{"compound": "TiRuAs", "space_group": "Pnma", "method": "DFT (r2SCAN)", "field gradient Vzz (Ti) [×10²¹ V/m²]": -2.60, "field gradient's asymmetry (Ti)": 0.32, "quadrupole coupling size (Ti) [MHz]": 15.5, "highest NQR line (Ti) [MHz]": 3.29, "field gradient Vzz (Ru) [×10²¹ V/m²]": 3.14, "field gradient's asymmetry (Ru)": 0.25}
{"compound": "K4La3InO8", "space_group": "R-3m", "method": "r²SCAN shifted to the HSE06 gap", "refractive index at long wavelengths": 1.86, "electronic permittivity": 3.46, "refractive index at 589 nm": 1.90, "birefringence at long wavelengths": 0.095, "birefringence at 589 nm": 0.106, "Abbe number": 31}
{"compound": "Ta3MnGa2C2", "space_group": "P3m1", "method": "DFT (r2SCAN)", "states at the Fermi level [per eV per atom]": 0.35}
{"compound": "Pd2Pt2Au3", "space_group": "C2/m", "method": "DFT (r2SCAN)", "mean Bader charge (Pd) [e]": 0.10, "mean Bader charge (Pt) [e]": -0.10, "mean Bader charge (Au) [e]": 0.00}